Compound; Symmetry; measured; Theory; Formation enthalpy [eV per atom]
LiNi5Si2; P4/mmm, No. 123; -; DFT (LDA); -0.55
O2SeSm2; P-3m1, No. 164; -; DFT (PBE); -3.03
LiC6I; P3m1; -; r2SCAN+rVV10; -0.29
HeO2Si; P-4m2, No. 115; -; PBE0; -2.00
CdGaCrF5; Pmmm; -; r2SCAN+U; -2.21
GaRh3Se5; Pmn2_1, No. 31; -; r2SCAN+rVV10; -0.56
HgSe2TeTl4; Ibam, No. 72; -; r2SCAN+rVV10; -0.36
tricalcium divanadate; R-3m, No. 166; Ca3V2O8 (R3c): formation enthalpy = -3777.9 kJ/mol (298 K); DFT (r2SCAN); -3.08
HgInPd2; P4/mmm, No. 123; -; DFT (r2SCAN); -0.41
Fe6NiGa; Fm-3m; -; DFT (r2SCAN); -0.04
B4Ir3Sc; P6_3/m, No. 176; -; DFT (PBE); -0.58
BHfOs2; Pnma, No. 62; -; DFT (r2SCAN); -0.47